Computed values

TeSe2 (space group C2/m), +1% uniaxial strain along [001]; optPBE-vdW; min. optical phonon freq. at Γ (imag. as negative): -69.10 cm-1
Ga2Al3P3Sb2 (space group R3m); GGA-PBEsol; min. optical phonon freq. at Γ (imag. as negative): 36.85 cm-1
Mg2Cd2STe3 (space group Cm); WC; min. optical phonon freq. at Γ (imag. as negative): 29.37 cm-1
AgZn2InO4 (space group I-42m), -1% uniaxial strain along [110]; GGA-PBEsol; min. optical phonon freq. at Γ (imag. as negative): 34.95 cm-1